Simulation summary

We ran rev-vdW-DF2//r2SCAN+rVV10 on the reaction RuCpEt(CO)2 → Ru(C5H5)Et(CO)* + CO* (RuCpEt(CO)2 = dicarbonyl(cyclopentadienyl)(ethyl)ruthenium) on clean (111) facet of Pt (slab cell with a surface area of 1.07 nm²) (remark: not checked against measurements; its electronic state is in doubt) and found that its reaction energy from the separated reactants to the adsorbed products, with the surface annealed is -2.59 eV.